| Crystal | Space group | Case | Theory | Result |
|---|---|---|---|---|
| 4H-CSi | P63mc | silicon antisite on the carbon site complexed with vanadium at the silicon position, 4H polytype, charge +2, spin 1/2, on the hexagonal site of C and the hexagonal site of Si, about Cs symmetry | HSE06 hybrid DFT | summed spin population Σρ(C) 0.09 electrons; summed spin population Σρ(Si) 0.02 electrons; summed spin population Σρ(V) 0.89 electrons |
| diamond (C) | - | cadmium on a lattice site, charge -1, spin 1/2, about C3v symmetry | HSE06 hybrid DFT | summed spin population Σρ(C) 0.88 electrons; summed spin population Σρ(Cd) 0.12 electrons |
| monoclinic ZrO2 | P21/c | C on O's site next to Y on Zr's site, charge 0, spin 1/2, on the O site with 3 Zr at a mean 2.09 Å, about C1 symmetry | DD-PBE0 on HSE06 geometries | summed spin population Σρ(C) 0.69 electrons; summed spin population Σρ(O) 0.22 electrons; summed spin population Σρ(Y) 0.00 electrons; summed spin population Σρ(Zr) 0.08 electrons |